First-principles data

crystal  space group  functional  result
Y₂Ru₅B₄ (yttrium ruthenium boride)  Fmmm, No. 69  r²SCAN  states at the Fermi level per eV per atom of its element (Y 4d) 0.36; states at the Fermi level per eV per atom of its element (Ru 4d) 0.93; states at the Fermi level per eV per atom of its element (B 2p) 0.23
Sr₂AgAu₃Ge₄ (strontium silver gold germanide)  P4̄m2, No. 115  r²SCAN  electrons per atom (filled shells, Ag 4d) 9.8; band centre from the Fermi level (filled shells, Ag 4d) -5.03 eV; electrons per atom (filled shells, Au 5d) 9.6; band centre from the Fermi level (filled shells, Au 5d) -5.13 eV; electrons per atom (filled shells, Ge 4s) 1.7; band centre from the Fermi level (filled shells, Ge 4s) -8.39 eV
RbHg2BSe4  I222  r²SCAN+rVV10  calculated band gap 0.83 eV
intermetallic VPd₃Au₁₂  P4/mmm, No. 123  r²SCAN  net magnetic moment 0.00 μB/atom
Ga1 P1 Te2 Y4  P2/m, No. 10  r²SCAN+rVV10  mean Bader basin volume (Y) 16.6 Å³; mean Bader basin volume (Ga) 34.6 Å³; mean Bader basin volume (P) 32.6 Å³; mean Bader basin volume (Te) 39.8 Å³
In8Bi  I4/mmm  r²SCAN  reflectance (450 nm) 88 %; reflectance (550 nm) 87 %; reflectance (633 nm) 87 %; reflectance (650 nm) 87 %
intermetallic Hf₄Ru₃Cu  Pmmm, No. 47  r²SCAN  resistivity times mean free path along worst axis 19.0 ×10⁻¹⁶ Ω m²
C₄H₁₆B₅NO₁₁  P1, No. 1  r²SCAN+rVV10  mean Bader basin volume (C) 8.2 Å³; mean Bader basin volume (H) 4.3 Å³; mean Bader basin volume (B) 1.5 Å³; mean Bader basin volume (O) 17.0 Å³; mean Bader basin volume (N) 12.3 Å³
MgCoGe₂ (magnesium cobalt germanide)  Cmcm, No. 63  r²SCAN  elastic constant (C44) 56.6 GPa; elastic constant (C55) 95.0 GPa; elastic constant (C66) 58.7 GPa
La₂Pt₄AuGe₃ (lanthanum platinum gold germanide)  P4̄m2, No. 115  r²SCAN  states at the Fermi level 0.45 per eV per atom
ZrTaNi2  Amm2  r²SCAN  interband ε2 (0.5 eV) 56; interband ε2 (0.75 eV) 55; interband ε2 (1 eV) 49; interband ε2 (1.25 eV) 35; interband ε2 (1.5 eV) 26; interband ε2 (2 eV) 21
intermetallic Ga₅Al₃  C2/m, No. 12  r²SCAN  states at the Fermi level 0.38 per eV per atom
intermetallic CaMg₄Pd₁₅  P4/mmm, No. 123  r²SCAN  permittivity at 633 nm (ε1) -3.9; permittivity at 633 nm (ε2) 16
RbFe(SeO4)2  P321  r²SCAN+U  mean Bader basin volume (Rb) 26.7 Å³; mean Bader basin volume (Fe) 8.1 Å³; mean Bader basin volume (Se) 8.5 Å³; mean Bader basin volume (O) 16.8 Å³
intermetallic IrAuIn₄  P4/mmm, No. 123  r²SCAN  interband ε2 (3 eV) 18; interband ε2 (5 eV) 5.5
V₁₀Ga₆N (vanadium gallium nitride)  P3̄1m, No. 162  r²SCAN  mean Bader basin volume (V) 11.2 Å³; mean Bader basin volume (Ga) 17.0 Å³; mean Bader basin volume (N) 10.1 Å³